DFT results

B20 PtAl (P213) / EAM (force field) / volume per atom: 15.3 A^3/atom